DFT results

We ran PBE0 on ordered Ba0.5Ca0.5PbTi2O6 (space group Amm2) (remark: doubtful: it includes the strain energy of another functional's geometry) and found that its formation energy referenced to the Pmm2 phases of BaPbTi2O6 and CaPbTi2O6 is -0.433 meV atom⁻¹.